Simulation summary

crystal  system  functional  remark  result
bare Mo(110) slab  reaction Ta(NtBu)(NMe2)3 → Ta(NtBu)(NMe2)2* + NMe2* (Ta(NtBu)(NMe2)3 = (tert-butylimido)tris(dimethylamido)tantalum) at a full inhibitor layer of (dimethylamino)trimethylsilane (bound by SiMe3(NMe2) → SiC5H14N* + ½ H2; 2.0 per nm²), in-plane cell area 1.54 nm², pressure of the gas 10 Pa  transition-state theory on optB88-vdW//r2SCAN+rVV10  not checked against measurements; from a constrained structure, not a true saddle; the inhibitors move aside, over an unknown barrier; the product can fall back, so it assumes a further step that takes 1 s; with estimated vibrations  lg(r_net / s⁻¹) per site, competing pathways excluded, T = 150 °C -30.9; lg(r_net / s⁻¹) per site, competing pathways excluded, T = 250 °C -28.6; lg(r_net / s⁻¹) per site, competing pathways excluded, T = 350 °C -27.0
amorphous HfO2 with 6.7 OH per nm²  reaction O-H* + MoCp2H2 → O-MoH2(C5H5)* + CpH (MoCp2H2 = bis(cyclopentadienyl)dihydridomolybdenum), 1.19 nm² cell, gas at 10 Pa  transition-state theory on optB88-vdW//r2SCAN+rVV10  r2SCAN+rVV10 missed its lab check on sticking probabilities; an upper limit; one patch of a glass that a learned potential made  lg(r_net / s⁻¹) per site, competing pathways excluded, T = 150 °C -10.3; lg(r_net / s⁻¹) per site, competing pathways excluded, T = 250 °C -6.8; lg(r_net / s⁻¹) per site, competing pathways excluded, T = 350 °C -5.8; lg(r_net / s⁻¹) per site, competing pathways excluded, T = 450 °C -5.2